DFT results

Task: estimate the r2SCAN result for the (100) face of Ba3Al3N5 in C2/c.
Answer: VBM depth below vacuum 1.91 eV

Q: What does HSE06+D3 give for 1T-HfS2 (temperature: 300)?
A: The lattice thermal conductivity (LTC) along the highest-LTC direction, HSE06-BTE, 300 K is 19.87 W/m·K, the average lattice thermal conductivity without isotope scattering at 300 K from the Boltzmann transport equation using HSE06 is 14.87 W/m·K, the 4-phonon scattering normalised by total scattering for heat-transporting modes at 300 K (phonon Boltzmann equation, HSE06 hybrid DFT) is 5.5 %, the Λ at κ_cum/κL = 0.5 (HSE06 phonon BTE, 300 K) is 79.5 nm, the lattice thermal conductivity κa at 300 K (Boltzmann transport, HSE06 hybrid functional) is 19.87 W/m·K and the lattice thermal conductivity along the b axis at 300 K from the Boltzmann transport equation with HSE06 is 19.87 W/m·K.

Task: estimate the r2SCAN+rVV10 result for Cu2CdO4 in I41/a.
Answer: mean atomic volume 10.5 A^3/atom

Task: estimate the Meep, on r2SCAN result for Bi3OSe3 in P63/m.
Answer: contrast of the reticle's dense line/space pattern 95.7 % and reticle-induced offset in best focus between two pitches 15.6 nm

Q: What does r2SCAN give for CaAuP in P63/mmc (remark: only rough, in a semimetal)?
A: The intermediate-to-maximum principal plasma frequency ratio is 1.

Q: What does r2SCAN give for the (103) face of La3RhSn in Pnma?
A: The γ_surf is 0.81 J/m².

Q: What does HSEsol give for Cs2ZnTiS4 in Fddd?
A: The theoretical Eg^dir is 3.51 eV, the theoretical Eg^SOC is 3.51 eV, the density is 3.46 g cm⁻³ and the energy above the lowest-energy combination of other phases is -5 meV per atom.

Task: estimate the r2SCAN+rVV10 result for the (001) surface of ScAsS in P4/nmm.
Answer: VBM depth below vacuum 5.70 eV

Q: What does r2SCAN give for Nb8V in I4/mmm?
A: The intermediate-to-maximum principal plasma frequency ratio is 0.84, the solar absorptivity of a planar surface is 31 %, the luminous transmittance in daylight (10 nm film) is 20 %, the localised surface plasmon Q factor (−ε1/ε2) for 633 nm light is 0.20, the power reflection coefficient at 633 nm is 58 % and the difference in %R between polarizations (λ = 633 nm) is 0 points.

Q: What does AMSET without the carriers' screening of phonons (r2SCAN's bands fitted to HSE06's, with spin-orbit coupling) give for AuAsS in Pca21?
A: The AMSET-calculated electron mobility μe at 600 K is 123 cm2/V·s, the peak n-type thermoelectric power factor S²σ at 600 K from AMSET is 30.4 μW/(cm K²), the AMSET thermopower at n = 10¹⁹ cm⁻³ and T = 600 K is -352 uV/K, the maximum n-type thermoelectric figure of merit at 600 K for an assumed κL is 1.05, the AMSET-calculated n-type mobility at 600 K along the axis with the second-highest mobility is 130 cm2/V·s and the polar optical phonon scattering rate of electrons in the pure crystal at 600 K is 27.4 per ps.

Q: What does r2SCAN, for the best-conducting or the mean polarisation give for A15 Zr3Au in Pm-3n (remark: above a zero of ε1 at 0.72 eV that is too damped to count)?
A: The ħω_p of the lowest plasmon (most conductive polarisation or polarisation average) is 15.72 eV.

Task: estimate the r2SCAN result for the (11-1) face of Fe3Ga4 in C2/m.
Answer: γ_surf 1.45 J/m²